Relaxed structures from a DFT study of an adlayer of EtCp on Al/Ru-terminated RuAl(110)

They can include metastable forms and reference structures, such as a clean host or a free molecule. Learned potentials proposed many of the starting structures, and made any amorphous part.

A slab (Al32C21H27Ru32), relaxed in rev-vdW-DF2 with the first 32 atoms held:
112
Lattice="10.3674 0 0 -3.4558 9.7744 0 0 0 25" pbc="T T F"
Ru 0.864 1.222 6
Al 3.456 1.222 6
Ru 6.048 1.222 6
Al 8.639 1.222 6
Al 0 3.665 6
Ru 2.592 3.665 6
Al 5.184 3.665 6
Ru 7.776 3.665 6
Ru -0.864 6.109 6
Al 1.728 6.109 6
Ru 4.32 6.109 6
Al 6.912 6.109 6
Al -1.728 8.553 6
Ru 0.864 8.553 6
Al 3.456 8.553 6
Ru 6.048 8.553 6
Al 0 0 8.116
Ru 2.592 0 8.116
Al 5.184 0 8.116
Ru 7.776 0 8.116
Ru -0.864 2.444 8.116
Al 1.728 2.444 8.116
Ru 4.32 2.444 8.116
Al 6.912 2.444 8.116
Al -1.728 4.887 8.116
Ru 0.864 4.887 8.116
Al 3.456 4.887 8.116
Ru 6.048 4.887 8.116
Ru -2.592 7.331 8.116
Al 0 7.331 8.116
Ru 2.592 7.331 8.116
Al 5.184 7.331 8.116
Ru 0.872 1.206 10.204
Al -0.043 3.604 10.206
Al 5.148 3.618 10.21
Ru 2.555 3.706 10.187
Ru 7.758 3.667 10.204
Ru -0.814 6.087 10.186
Ru 4.371 6.095 10.198
Al 1.784 6.188 10.157
Al -1.761 8.503 10.21
Ru 0.834 8.596 10.197
Ru 6.062 1.213 10.266
Al 8.65 1.236 10.331
Al 3.456 1.253 10.289
Al 6.941 6.119 10.289
Al 3.448 8.541 10.276
Ru 6.035 8.563 10.266
Al 1.686 2.492 12.171
Al -1.668 4.864 12.169
Ru 0.922 4.969 12.156
Al -0.008 0.04 12.275
Al 5.16 0.003 12.267
Al 6.953 2.449 12.275
Al 3.487 4.91 12.253
Al 5.195 7.309 12.267
Al 0.011 7.368 12.251
Ru 5.97 4.812 12.368
Ru 2.584 7.321 12.447
Ru -0.908 9.676 12.367
Ru -0.745 2.612 12.515
Ru 4.116 2.407 12.568
Ru 7.809 7.126 12.568
Ru 4.307 9.755 12.598
C 1.399 0.544 14.223
C 1.102 2.028 14.161
C 6.96 3.942 14.223
C 8.458 4.156 14.159
C 2.506 2.681 14.312
C -1.761 5.698 14.31
C 3.563 7.454 14.396
C 2.385 8.29 14.395
C 4.739 8.395 14.403
C 2.883 9.711 14.402
C 2.812 0.332 14.454
C 3.483 1.643 14.512
C 6.289 5.204 14.455
C 7.303 6.273 14.513
H 5.701 0.751 14.736
H 6.571 3.032 14.697
H 1.914 4.716 14.725
H 0.357 5.823 14.708
H 5.719 8.062 14.737
H -2.785 9.648 14.697
C 4.297 9.739 14.713
H 0.409 2.415 14.919
H 9.053 3.633 14.919
H 3.609 4.355 15.045
H 5.363 5.282 15.029
H 3.604 6.528 14.975
H -0.551 7.295 15.043
H 1.497 8.023 14.974
H -0.262 9.258 15.028
C 2.59 3.945 15.139
C -0.593 6.197 15.132
H 4.308 1.821 15.216
H 7.198 7.111 15.216
H 9.478 0.867 15.62
H 8.043 1.893 15.613
C 8.385 0.856 15.744
C 2.284 3.702 16.624
C -0.707 5.82 16.616
H 1.273 3.296 16.772
H -0.745 4.731 16.76
H 2.999 2.985 17.056
H -1.622 6.248 17.055
C 8.038 0.379 17.163
H 2.356 4.641 17.194
H 0.155 6.204 17.181
H 6.949 0.382 17.325
H 4.942 9.126 17.332
H 8.499 1.03 17.921

A slab (Al32C21H27Ru32), relaxed in rev-vdW-DF2 with the first 32 atoms held:
112
Lattice="10.3674 0 0 -3.4558 9.7744 0 0 0 25" pbc="T T F"
Ru 0.864 1.222 6
Al 3.456 1.222 6
Ru 6.048 1.222 6
Al 8.639 1.222 6
Al 0 3.665 6
Ru 2.592 3.665 6
Al 5.184 3.665 6
Ru 7.776 3.665 6
Ru -0.864 6.109 6
Al 1.728 6.109 6
Ru 4.32 6.109 6
Al 6.912 6.109 6
Al -1.728 8.553 6
Ru 0.864 8.553 6
Al 3.456 8.553 6
Ru 6.048 8.553 6
Al 0 0 8.116
Ru 2.592 0 8.116
Al 5.184 0 8.116
Ru 7.776 0 8.116
Ru -0.864 2.444 8.116
Al 1.728 2.444 8.116
Ru 4.32 2.444 8.116
Al 6.912 2.444 8.116
Al -1.728 4.887 8.116
Ru 0.864 4.887 8.116
Al 3.456 4.887 8.116
Ru 6.048 4.887 8.116
Ru -2.592 7.331 8.116
Al 0 7.331 8.116
Ru 2.592 7.331 8.116
Al 5.184 7.331 8.116
Ru 0.871 1.206 10.204
Al -0.044 3.604 10.206
Al 5.148 3.618 10.21
Ru 2.554 3.706 10.187
Ru 7.758 3.667 10.204
Ru -0.814 6.087 10.187
Ru 4.371 6.095 10.198
Al 1.783 6.188 10.157
Al -1.761 8.503 10.21
Ru 0.834 8.596 10.197
Ru 6.062 1.213 10.266
Al 8.65 1.237 10.331
Al 3.455 1.253 10.289
Al 6.941 6.12 10.289
Al 3.447 8.541 10.276
Ru 6.034 8.563 10.266
Al 1.686 2.492 12.17
Al -1.669 4.864 12.171
Ru 0.921 4.969 12.156
Al -0.009 0.041 12.276
Al 5.159 0.004 12.267
Al 6.952 2.45 12.275
Al 3.487 4.91 12.252
Al 5.195 7.31 12.267
Al 0.011 7.368 12.252
Ru 5.97 4.814 12.367
Ru 2.584 7.32 12.447
Ru -0.909 9.677 12.367
Ru -0.745 2.612 12.516
Ru 4.116 2.408 12.568
Ru 7.809 7.128 12.567
Ru 4.306 9.755 12.598
C 1.397 0.546 14.222
C 1.099 2.029 14.16
C 6.96 3.945 14.223
C 8.458 4.159 14.161
C 2.504 2.684 14.311
C -1.761 5.701 14.311
C 3.562 7.455 14.396
C 2.383 8.289 14.396
C 4.737 8.397 14.402
C 2.88 9.71 14.402
C 2.811 0.335 14.455
C 3.481 1.646 14.512
C 6.289 5.207 14.455
C 7.301 6.276 14.512
H 5.697 0.751 14.736
H 6.571 3.035 14.698
H 1.917 4.722 14.714
H 0.356 5.825 14.717
H 5.718 8.066 14.737
H -2.787 9.65 14.697
C 4.294 9.74 14.711
H 0.408 2.416 14.92
H 9.052 3.636 14.921
H 3.608 4.355 15.045
H 5.362 5.284 15.028
H 3.605 6.529 14.975
H -0.553 7.3 15.042
H 1.496 8.021 14.974
H -0.264 9.261 15.029
C 2.587 3.949 15.135
C -0.596 6.202 15.135
H 4.305 1.825 15.216
H 7.196 7.113 15.215
H 9.473 0.875 15.615
H 8.032 1.893 15.616
C 8.381 0.858 15.743
C 2.272 3.712 16.618
C -0.717 5.831 16.619
H 1.257 3.313 16.763
H -0.758 4.742 16.767
H 2.98 2.992 17.056
H -1.632 6.262 17.054
C 8.041 0.374 17.162
H 2.346 4.652 17.186
H 0.144 6.214 17.187
H 6.952 0.373 17.327
H 4.948 9.121 17.326
H 8.501 1.024 17.921

A slab (Al32C21H27Ru32), relaxed in rev-vdW-DF2 with the first 32 atoms held:
112
Lattice="10.3674 0 0 -3.4558 9.7744 0 0 0 25" pbc="T T F"
Ru 0.864 1.222 6
Al 3.456 1.222 6
Ru 6.048 1.222 6
Al 8.639 1.222 6
Al 0 3.665 6
Ru 2.592 3.665 6
Al 5.184 3.665 6
Ru 7.776 3.665 6
Ru -0.864 6.109 6
Al 1.728 6.109 6
Ru 4.32 6.109 6
Al 6.912 6.109 6
Al -1.728 8.553 6
Ru 0.864 8.553 6
Al 3.456 8.553 6
Ru 6.048 8.553 6
Al 0 0 8.116
Ru 2.592 0 8.116
Al 5.184 0 8.116
Ru 7.776 0 8.116
Ru -0.864 2.444 8.116
Al 1.728 2.444 8.116
Ru 4.32 2.444 8.116
Al 6.912 2.444 8.116
Al -1.728 4.887 8.116
Ru 0.864 4.887 8.116
Al 3.456 4.887 8.116
Ru 6.048 4.887 8.116
Ru -2.592 7.331 8.116
Al 0 7.331 8.116
Ru 2.592 7.331 8.116
Al 5.184 7.331 8.116
Ru 6.083 1.225 10.211
Ru 0.853 1.256 10.236
Ru 2.619 3.643 10.205
Al 5.194 3.667 10.246
Ru 7.791 3.659 10.249
Ru -0.889 6.123 10.195
Al 1.73 6.1 10.235
Ru 4.292 6.106 10.176
Al 6.901 6.109 10.23
Ru 0.844 8.521 10.159
Al -1.746 8.572 10.21
Al 3.461 8.562 10.247
Ru 6.039 8.562 10.203
Al 3.456 1.222 10.269
Al 8.646 1.233 10.317
Al 0.014 3.696 10.271
Al 5.124 7.293 12.12
Al 1.682 9.755 12.064
Al 10.305 0.07 12.221
Al 1.785 2.432 12.262
Al 6.931 2.385 12.323
Al 3.48 4.877 12.273
Ru 6.06 4.914 12.336
Al -1.698 4.954 12.257
Al -0.017 7.243 12.262
Ru 0.947 4.88 12.408
Ru 2.529 7.427 12.392
Ru -0.84 9.687 12.37
Ru 4.379 2.385 12.513
Ru -2.61 7.387 12.508
Ru -0.825 2.566 12.568
Ru 4.38 9.655 12.643
C 6.115 6.895 14.05
C 1.941 9.065 14.076
C 0.53 9.624 14.128
C 5.057 8.048 14.163
C -3.061 8.866 14.194
C 6.36 0.409 14.302
C 5.822 9.283 14.276
C 4.121 1.299 14.394
C 5.519 1.677 14.424
C 0.6 2.645 14.429
C -1.23 4.019 14.361
C 1.138 4.063 14.438
C -0.027 4.915 14.365
H 5.788 5.898 14.43
C 7.399 7.44 14.541
H 2.107 8.072 14.54
H 8.151 4.385 14.65
C -0.823 2.671 14.665
H -0.166 9.02 14.731
H -2.337 9.54 14.67
H 1.216 1.817 14.793
H -0.056 5.861 14.908
H 4.251 7.841 14.875
H 3.383 1.805 15.023
H 3.212 3.939 15.05
H 9.066 0.17 15.121
H 7.054 0.284 15.148
H 8.952 1.946 15.219
H 7.022 2.969 15.281
H 5.401 3.656 15.265
H 2.46 5.513 15.273
C 5.962 2.723 15.437
C 2.277 4.428 15.372
C -2.295 7 15.813
H -1.268 7.406 15.848
H 8.162 5.905 15.855
C 1.978 4.077 16.836
C 5.77 2.259 16.888
H 1.833 2.993 16.968
H 6.267 7.079 17.043
C 7.292 7.483 17.046
H 6.324 1.33 17.091
H 4.708 2.07 17.106
H 7.219 8.582 17.065
H 1.061 4.579 17.183
H 2.806 4.386 17.491
H 6.13 3.025 17.593
H 7.783 7.158 17.975

A slab (Al32C28H36Ru32), relaxed in rev-vdW-DF2 with the first 32 atoms held:
128
Lattice="10.3674 0 0 -3.4558 9.7744 0 0 0 25" pbc="T T F"
Ru 0.864 1.222 6
Al 3.456 1.222 6
Ru 6.048 1.222 6
Al 8.639 1.222 6
Al 0 3.665 6
Ru 2.592 3.665 6
Al 5.184 3.665 6
Ru 7.776 3.665 6
Ru -0.864 6.109 6
Al 1.728 6.109 6
Ru 4.32 6.109 6
Al 6.912 6.109 6
Al -1.728 8.553 6
Ru 0.864 8.553 6
Al 3.456 8.553 6
Ru 6.048 8.553 6
Al 0 0 8.116
Ru 2.592 0 8.116
Al 5.184 0 8.116
Ru 7.776 0 8.116
Ru -0.864 2.444 8.116
Al 1.728 2.444 8.116
Ru 4.32 2.444 8.116
Al 6.912 2.444 8.116
Al -1.728 4.887 8.116
Ru 0.864 4.887 8.116
Al 3.456 4.887 8.116
Ru 6.048 4.887 8.116
Ru -2.592 7.331 8.116
Al 0 7.331 8.116
Ru 2.592 7.331 8.116
Al 5.184 7.331 8.116
Ru 0.864 1.222 10.195
Al 3.46 1.227 10.227
Al 8.636 1.216 10.227
Al 5.143 3.607 10.238
Al 0.041 3.724 10.238
Ru 7.776 3.665 10.195
Al 1.724 6.104 10.227
Ru 4.32 6.109 10.196
Al 6.915 6.114 10.227
Al -1.769 8.495 10.238
Ru 0.864 8.553 10.195
Al 3.497 8.611 10.238
Ru 6.048 1.222 10.253
Ru 2.592 3.666 10.253
Ru -0.864 6.109 10.253
Ru 6.048 8.553 10.253
Ru -0.838 2.481 12.282
Al 1.673 2.483 12.269
Al 6.856 2.482 12.269
Al -1.674 4.849 12.269
Al 3.51 4.848 12.269
Ru 6.021 4.851 12.282
Al -0.055 7.37 12.269
Ru 2.618 7.368 12.282
Al 5.129 7.37 12.269
Al -3.402 9.736 12.269
Ru -0.891 9.738 12.282
Al 1.782 9.736 12.268
Ru 7.867 0.131 12.589
Ru 4.227 2.313 12.589
Ru 0.956 5.018 12.589
Ru 7.683 7.201 12.589
C 9.371 0.299 14.296
C 2.238 0.732 14.27
C 4.569 0.84 14.297
C 7.525 1.605 14.296
C -0.512 1.712 14.27
C 2.722 2.145 14.297
C 8.696 2.532 14.27
C 6.854 4.799 14.271
C 2.46 5.187 14.296
C 5.694 5.62 14.27
C 8.025 5.727 14.296
C 0.613 6.492 14.296
C 2.944 6.6 14.271
C 6.178 7.032 14.296
C 1.784 7.42 14.27
C -0.057 9.687 14.271
H 5.53 0.464 14.639
H 6.564 1.981 14.639
H 2.047 2.926 14.64
H 3.134 4.406 14.64
H -1.381 5.351 14.639
H -0.348 6.868 14.639
H 5.503 7.813 14.64
H 6.591 9.293 14.639
C 7.965 0.269 14.694
C 4.129 2.176 14.694
C 1.053 5.156 14.694
C 7.585 7.063 14.694
H 1.37 0.434 14.844
H 0.357 2.009 14.844
H 8.688 3.45 14.845
H 6.863 3.882 14.845
H 4.826 5.322 14.844
H 3.812 6.897 14.845
H 1.775 8.338 14.844
H -0.049 8.769 14.845
C 4.594 2.832 15.979
C 0.589 4.5 15.979
C -2.318 7.719 15.979
C 4.045 9.387 15.979
H 5.692 2.862 16.054
H 0.918 3.452 16.053
H 4.259 3.878 16.055
H -0.51 4.477 16.056
H -1.22 7.746 16.056
H 4.382 8.342 16.056
H -2.652 8.765 16.055
H 2.947 9.356 16.054
C 8.049 0.391 17.187
H 9.15 0.409 17.176
H 4.389 1.011 17.175
H 7.7 1.436 17.174
H 2.941 2.041 17.177
C 4.043 2.056 17.187
C 1.145 5.273 17.186
H 2.247 5.281 17.175
H 7.841 5.895 17.172
H 0.805 6.321 17.174
H 6.395 6.929 17.175
C 7.497 6.942 17.186
H 4.37 2.516 18.132
H 0.816 4.816 18.132
H -2.542 7.399 18.132
H 4.268 9.706 18.132

A slab (Al32C28H36Ru32), relaxed in rev-vdW-DF2 with the first 32 atoms held:
128
Lattice="10.3674 0 0 -3.4558 9.7744 0 0 0 25" pbc="T T F"
Ru 0.864 1.222 6
Al 3.456 1.222 6
Ru 6.048 1.222 6
Al 8.639 1.222 6
Al 0 3.665 6
Ru 2.592 3.665 6
Al 5.184 3.665 6
Ru 7.776 3.665 6
Ru -0.864 6.109 6
Al 1.728 6.109 6
Ru 4.32 6.109 6
Al 6.912 6.109 6
Al -1.728 8.553 6
Ru 0.864 8.553 6
Al 3.456 8.553 6
Ru 6.048 8.553 6
Al 0 0 8.116
Ru 2.592 0 8.116
Al 5.184 0 8.116
Ru 7.776 0 8.116
Ru -0.864 2.444 8.116
Al 1.728 2.444 8.116
Ru 4.32 2.444 8.116
Al 6.912 2.444 8.116
Al -1.728 4.887 8.116
Ru 0.864 4.887 8.116
Al 3.456 4.887 8.116
Ru 6.048 4.887 8.116
Ru -2.592 7.331 8.116
Al 0 7.331 8.116
Ru 2.592 7.331 8.116
Al 5.184 7.331 8.116
Ru 0.855 1.236 10.229
Al 3.453 1.225 10.219
Ru 6.046 1.219 10.201
Al 8.642 1.232 10.214
Al -0.015 3.672 10.249
Ru 2.575 3.664 10.216
Ru 7.767 3.673 10.197
Ru -0.878 6.128 10.209
Al 1.729 6.105 10.242
Ru 4.331 6.086 10.229
Al 6.904 6.114 10.23
Ru 0.868 8.543 10.237
Al 3.463 8.528 10.244
Al -1.729 8.578 10.218
Ru 6.048 8.562 10.207
Al 5.172 3.654 10.254
Al 6.806 2.515 12.209
Al -1.645 4.812 12.215
Al 1.618 2.531 12.269
Al 3.537 4.806 12.252
Al -0.031 7.353 12.283
Al 5.182 7.392 12.291
Al 1.776 9.733 12.259
Al -3.428 9.757 12.3
Ru 2.61 0.028 12.382
Ru 7.811 0.04 12.367
Ru 4.276 2.343 12.426
Ru 9.446 2.351 12.448
Ru 0.889 4.967 12.426
Ru 6.1 4.954 12.43
Ru 2.668 7.261 12.443
Ru 7.74 7.345 12.353
C 2.671 1.764 14.09
C 7.811 1.822 14.06
C 7.679 5.513 14.112
H 6.931 2.478 14.208
C 0.63 6.309 14.239
H 1.79 2.419 14.259
H 8.6 4.924 14.287
C 2.915 5.847 14.294
C 1.45 7.582 14.28
C 1.572 5.208 14.447
C 7.562 0.44 14.516
H 3.829 5.299 14.54
C 7.751 6.937 14.513
C 2.825 7.259 14.541
C 2.477 0.388 14.597
C 3.951 2.256 14.645
H 1.01 8.53 14.575
H 6.531 0.14 14.727
C 9.07 2.276 14.669
C 6.444 4.965 14.693
H -1.676 7.451 14.723
H 1.468 0.014 14.791
H -0.29 6.279 14.827
H 4.089 3.313 14.884
H 9.162 3.316 14.988
H 6.356 3.923 14.999
H 3.586 7.892 14.988
C 6.668 7.137 15.431
C 8.558 0.192 15.538
C 3.492 0.208 15.621
H 0.476 3.753 15.586
C 5.922 5.985 15.585
C 9.436 1.245 15.654
C 4.353 1.284 15.662
C 1.372 4.371 15.698
H 2.216 3.678 15.831
H 6.549 8.046 16.004
H 5.06 9.109 16.202
H 1.063 1.681 16.349
H 6.33 1.897 16.267
H 0.059 9.135 16.308
H 4.326 4.871 16.521
C 5.382 1.564 16.721
C 4.99 5.724 16.735
C 0.064 1.464 16.76
H 4.335 6.595 16.913
C 1.237 5.221 16.973
H 0.312 5.819 16.962
H 2.082 5.916 17.09
H 2.551 9.286 17.114
H -0.235 2.39 17.289
H 5.028 2.434 17.31
H -2.803 9.213 17.336
C 5.658 0.398 17.667
C 0.194 0.335 17.78
H 1.207 4.574 17.863
H 6.446 4.554 17.87
C 5.78 5.418 18.019
H 9.585 0.048 18.201
H 4.754 0.11 18.225
H 6.405 6.276 18.305
H 6.435 0.665 18.398
H 0.839 0.649 18.613
H 5.101 5.189 18.855

A slab (Al32C28H36Ru32), relaxed in rev-vdW-DF2 with the first 32 atoms held:
128
Lattice="10.3674 0 0 -3.4558 9.7744 0 0 0 25" pbc="T T F"
Ru 0.864 1.222 6
Al 3.456 1.222 6
Ru 6.048 1.222 6
Al 8.639 1.222 6
Al 0 3.665 6
Ru 2.592 3.665 6
Al 5.184 3.665 6
Ru 7.776 3.665 6
Ru -0.864 6.109 6
Al 1.728 6.109 6
Ru 4.32 6.109 6
Al 6.912 6.109 6
Al -1.728 8.553 6
Ru 0.864 8.553 6
Al 3.456 8.553 6
Ru 6.048 8.553 6
Al 0 0 8.116
Ru 2.592 0 8.116
Al 5.184 0 8.116
Ru 7.776 0 8.116
Ru -0.864 2.444 8.116
Al 1.728 2.444 8.116
Ru 4.32 2.444 8.116
Al 6.912 2.444 8.116
Al -1.728 4.887 8.116
Ru 0.864 4.887 8.116
Al 3.456 4.887 8.116
Ru 6.048 4.887 8.116
Ru -2.592 7.331 8.116
Al 0 7.331 8.116
Ru 2.592 7.331 8.116
Al 5.184 7.331 8.116
Ru 0.868 1.23 10.223
Al 3.466 1.223 10.244
Ru 6.067 1.21 10.208
Al 5.146 3.623 10.212
Al -0.01 3.668 10.239
Ru 2.579 3.658 10.209
Ru 7.744 3.682 10.211
Ru -0.843 6.104 10.198
Al 1.734 6.098 10.232
Ru 4.328 6.105 10.222
Al 6.934 6.148 10.229
Al -1.737 8.53 10.217
Ru 0.862 8.551 10.218
Al 3.472 8.56 10.238
Ru 6.046 8.564 10.219
Al 8.647 1.245 10.267
Al -1.653 4.909 12.237
Al 1.684 2.467 12.291
Al 6.868 2.451 12.261
Al 3.493 4.804 12.263
Ru 6.034 4.91 12.28
Al -0.027 7.329 12.284
Al 5.156 7.363 12.286
Al 1.814 9.745 12.257
Al -3.417 9.755 12.257
Ru 4.266 2.381 12.44
Ru 9.451 2.502 12.42
Ru 0.901 4.94 12.442
Ru 2.558 7.318 12.357
Ru -0.869 9.762 12.352
Ru 7.835 0.043 12.458
Ru 7.751 7.305 12.457
C 4.308 0.848 14.141
C 2.385 5.499 14.144
C 7.747 5.774 14.139
C 9.246 0.18 14.203
H 5.248 0.294 14.345
C -0.454 1.52 14.284
H 3.262 4.848 14.334
H -1.678 5.222 14.31
C 6.489 5.046 14.419
C 3.067 0.129 14.526
C 2.539 6.922 14.529
H 6.361 9.059 14.45
H 0.573 1.597 14.644
H 6.551 3.974 14.614
C 7.895 0.333 14.719
C 4.2 2.2 14.694
C 8.906 2.446 14.742
C 1.1 5.034 14.684
H -0.33 8.828 14.721
C 7.633 7.092 14.75
H 3.538 7.293 14.782
H 5.07 2.807 14.924
H 0.964 3.988 14.974
H -1.86 7.662 15.065
C 7.767 1.681 15.175
H 9.139 3.417 15.178
H 3.873 9.296 15.179
C 5.76 5.871 15.361
C 2.432 0.963 15.524
C 1.454 7.191 15.455
C 3.094 2.171 15.645
C 0.635 6.089 15.591
C 6.445 7.044 15.61
H 4.843 5.559 15.861
H 1.363 8.117 16.025
H 1.6 0.633 16.147
H 2.764 4.189 16.346
H -1.378 5.662 16.293
H 6.025 1.431 16.413
C 6.937 2.047 16.37
H 6.629 3.104 16.362
H 6.111 9.017 16.46
C 2.922 3.176 16.749
C -0.37 5.87 16.689
C 6.2 7.965 16.777
H 4.05 7.648 17.075
H 0.83 2.77 17.217
H -0.076 4.945 17.22
H -0.77 7.955 17.218
H 3.883 3.233 17.297
H 7.111 7.938 17.405
C 4.994 7.592 17.64
H 8.093 0.76 17.721
C 7.767 1.808 17.651
H 8.662 2.446 17.665
C 1.801 2.841 17.732
C -0.46 7.013 17.698
H 5.084 6.566 18.029
H 1.982 1.877 18.231
H 0.511 7.194 18.183
H 7.161 2.042 18.54
H 1.718 3.615 18.509
H -1.194 6.78 18.484
H 4.91 8.269 18.503

A slab (Al32C28H36Ru32), relaxed in rev-vdW-DF2 with the first 32 atoms held:
128
Lattice="10.3674 0 0 -3.4558 9.7744 0 0 0 25" pbc="T T F"
Ru 0.864 1.222 6
Al 3.456 1.222 6
Ru 6.048 1.222 6
Al 8.639 1.222 6
Al 0 3.665 6
Ru 2.592 3.665 6
Al 5.184 3.665 6
Ru 7.776 3.665 6
Ru -0.864 6.109 6
Al 1.728 6.109 6
Ru 4.32 6.109 6
Al 6.912 6.109 6
Al -1.728 8.553 6
Ru 0.864 8.553 6
Al 3.456 8.553 6
Ru 6.048 8.553 6
Al 0 0 8.116
Ru 2.592 0 8.116
Al 5.184 0 8.116
Ru 7.776 0 8.116
Ru -0.864 2.444 8.116
Al 1.728 2.444 8.116
Ru 4.32 2.444 8.116
Al 6.912 2.444 8.116
Al -1.728 4.887 8.116
Ru 0.864 4.887 8.116
Al 3.456 4.887 8.116
Ru 6.048 4.887 8.116
Ru -2.592 7.331 8.116
Al 0 7.331 8.116
Ru 2.592 7.331 8.116
Al 5.184 7.331 8.116
Ru 0.871 1.228 10.201
Ru 6.057 1.226 10.201
Al -0.002 3.671 10.246
Ru 2.59 3.656 10.202
Al 5.178 3.665 10.246
Ru 7.772 3.656 10.201
Ru -0.855 6.114 10.202
Ru 4.327 6.115 10.201
Ru 0.86 8.544 10.201
Ru 6.046 8.542 10.202
Al -1.734 8.553 10.246
Al 3.454 8.558 10.246
Al 3.461 1.22 10.268
Al 8.643 1.218 10.268
Al 1.732 6.106 10.268
Al 6.917 6.107 10.268
Al 1.713 2.456 12.242
Al 6.894 2.454 12.241
Al -1.703 4.873 12.216
Al 3.477 4.869 12.216
Al -0.017 7.341 12.242
Al 5.168 7.343 12.242
Al -3.434 9.756 12.216
Al 1.752 9.76 12.216
Ru 2.604 0.01 12.429
Ru 7.802 0.012 12.447
Ru 4.317 2.415 12.447
Ru 9.498 2.429 12.427
Ru 0.891 4.9 12.446
Ru 6.059 4.898 12.428
Ru 2.586 7.317 12.429
Ru 7.773 7.302 12.446
C 9.116 0.006 14.217
C -0.403 1.236 14.208
C 4.761 1.179 14.217
C 2.204 4.893 14.216
C 7.34 4.856 14.208
C 3.052 6.123 14.208
C 8.218 6.066 14.217
C 0.428 9.743 14.209
H 5.796 1.076 14.513
H 0.636 1.16 14.489
H 7.758 3.902 14.488
H 2.647 3.952 14.512
H -1.115 5.963 14.514
H 4.091 6.048 14.489
H 0.846 8.789 14.489
H 6.102 8.839 14.514
C 2.609 0.38 14.738
C 9.152 2.302 14.734
C 6.064 5.268 14.734
C 2.239 7.189 14.736
C 7.835 0.398 14.751
C 3.966 2.256 14.751
C 0.924 5.284 14.752
C 7.422 7.142 14.752
C 2.724 1.722 15.201
C 7.926 1.746 15.2
H 4.386 3.143 15.215
H -0.807 3.215 15.153
H 0.227 4.591 15.214
H 5.339 4.579 15.154
C 1.013 6.632 15.202
C 6.181 6.609 15.201
H -2.525 8.03 15.217
H 2.647 8.101 15.156
H -1.572 9.465 15.155
H 3.682 9.481 15.215
H 1.015 2.898 15.779
H 6.248 2.967 15.782
H 4.471 7.783 15.784
H -0.662 7.855 15.784
C 7.033 2.349 16.241
C 1.859 2.366 16.24
C 0.118 7.232 16.243
C 5.316 7.251 16.242
H 6.495 1.529 16.748
H 2.453 3.149 16.744
H -0.424 6.411 16.745
H 5.91 8.033 16.748
H 0.588 0.68 16.82
H 8.198 4.112 16.816
H 4.048 5.562 16.821
H 1.292 8.985 16.828
C 1.298 1.387 17.277
C 7.773 3.206 17.275
C 4.758 6.268 17.278
C 0.859 8.081 17.282
H 8.592 2.643 17.746
H 2.102 0.806 17.753
H 5.564 5.686 17.75
H 1.673 7.511 17.756
H 0.757 1.936 18.062
H 7.078 3.531 18.064
H 4.219 6.814 18.067
H 0.163 8.408 18.069
